Simulation summary

low-density amorphous InGaZnO4 (5.24 g/cm³) with an O vacancy, 168-atom supercell, sample 5; DD-PBE0 + transition-state theory with r2SCAN prefactors (remark: a learned potential made the glass; not checked against measurements; corrected for the glass's own relaxation); lg(D / cm² s⁻¹) at 100 °C for q = +2: -29.2; lg(D / cm² s⁻¹) at 200 °C for q = +2: -23.0; lg(D / cm² s⁻¹) at 300 °C for q = +2: -18.9; lg(D / cm² s⁻¹) at 400 °C for q = +2: -16.1